Simulation summary

1. trigonal CrPaZrO₆ (P3̄1c): r2SCAN+U effective density of states at the valence band edge at room temperature 2.2e+20 per cm³, separation of the two highest valence bands in the VBM spin channel 0.17 eV, absolute energy difference between the majority- and minority-spin VBMs 0.31 eV
2. Ca2Ag2F7 (C2/m): r2SCAN effective density of states at the valence band edge at room temperature 4.5e+20 per cm³, separation of the two highest valence bands in the VBM spin channel 0.70 eV, absolute energy difference between the majority- and minority-spin VBMs 0.22 eV
3. hexagonal Mn₃FeO₈ (P6₃mc): r2SCAN+U effective density of states at the valence band edge at room temperature 1e+21 per cm³, separation of the two highest valence bands in the VBM spin channel 0.05 eV, absolute energy difference between the majority- and minority-spin VBMs 0.22 eV
4. NaEu(SO4)2 (P21/m): r2SCAN effective density of states at the valence band edge at room temperature 6.1e+20 per cm³, separation of the two highest valence bands in the VBM spin channel 0.00 eV, absolute energy difference between the majority- and minority-spin VBMs 0.07 eV
5. trigonal KNaCmF₆ (P3̄): r2SCAN effective density of states at the valence band edge at room temperature 7e+20 per cm³, separation of the two highest valence bands in the VBM spin channel 0.00 eV, absolute energy difference between the majority- and minority-spin VBMs 0.68 eV
6. rhombohedral CdRuF₆ (R3̄): r2SCAN effective density of states at the valence band edge at room temperature 4.3e+20 per cm³, absolute energy difference between the majority- and minority-spin VBMs 0.72 eV
7. monoclinic SrV₆O₁₁ (P2₁/m): r2SCAN+U effective density of states at the valence band edge at room temperature 1.3e+20 per cm³, separation of the two highest valence bands in the VBM spin channel 0.00 eV, absolute energy difference between the majority- and minority-spin VBMs 0.16 eV
8. Ag2ZnF5 (Cc): r2SCAN effective density of states at the valence band edge at room temperature 6.3e+20 per cm³, separation of the two highest valence bands in the VBM spin channel 0.00 eV, absolute energy difference between the majority- and minority-spin VBMs 0.19 eV
9. VF3 (C2/c): r2SCAN+U effective density of states at the valence band edge at room temperature 4e+20 per cm³, separation of the two highest valence bands in the VBM spin channel 0.16 eV
10. tetragonal BaPr₂CuO₅ (P4/mbm): r2SCAN effective density of states at the valence band edge at room temperature 6.4e+20 per cm³, separation of the two highest valence bands in the VBM spin channel 0.00 eV, absolute energy difference between the majority- and minority-spin VBMs 0.90 eV
11. monoclinic V₅Se₄S₄ (C2/m): r2SCAN effective density of states at the valence band edge at room temperature 1.6e+20 per cm³, separation of the two highest valence bands in the VBM spin channel 0.14 eV, absolute energy difference between the majority- and minority-spin VBMs 0.24 eV
12. monoclinic KTlPu₂Cl₈ (P2/m): r2SCAN+rVV10 effective density of states at the valence band edge at room temperature 2.9e+20 per cm³, separation of the two highest valence bands in the VBM spin channel 0.00 eV, absolute energy difference between the majority- and minority-spin VBMs 1.03 eV
13. trigonal YFeSbO₆ (P312): r2SCAN+U effective density of states at the valence band edge at room temperature 7.6e+19 per cm³, separation of the two highest valence bands in the VBM spin channel 0.68 eV, absolute energy difference between the majority- and minority-spin VBMs 0.59 eV
14. monoclinic C₁₆H₁₂CoN₆S₂ (C2/c): r2SCAN+rVV10 effective density of states at the valence band edge at room temperature 5.4e+20 per cm³, separation of the two highest valence bands in the VBM spin channel 0.00 eV, absolute energy difference between the majority- and minority-spin VBMs 0.33 eV
15. monoclinic Na₃Cr₂SbS₆ (C2/m): r2SCAN effective density of states at the valence band edge at room temperature 3.3e+19 per cm³, separation of the two highest valence bands in the VBM spin channel 1.47 eV, absolute energy difference between the majority- and minority-spin VBMs 0.58 eV
16. trigonal Li₂NpBr₆ (P3̄1m): r2SCAN+rVV10 effective density of states at the valence band edge at room temperature 5.7e+19 per cm³, separation of the two highest valence bands in the VBM spin channel 0.23 eV, absolute energy difference between the majority- and minority-spin VBMs 0.84 eV